Calculations on gaseous SiF2Br (name: bromodifluorosilyl radical) with ωB97M-V//ωB97X-D3(BJ) yield a contribution of silicon 3s atomic orbitals to the molecular orbital that loses an electron on vertical ionization of 32 %, a contribution of silicon 3p atomic orbitals to the molecular orbital that loses an electron on vertical ionization of 28 %, a contribution of bromine 4p atomic orbitals to the molecular orbital that loses an electron on vertical ionization of 22 %, a contribution of fluorine 2p atomic orbitals to the molecular orbital that loses an electron on vertical ionization of 13 %, a proportion of the orbital losing an electron on vertical ionization that is not described by the free atoms' occupied shells of 6 % and a r.m.s. radius of the orbital that loses an electron on vertical ionisation of 1.7 Å.